r2SCAN0 gives Cl2KPPb2 (space group P-6m2) (at 2 GPa) a calculated direct band gap of 1.877 eV.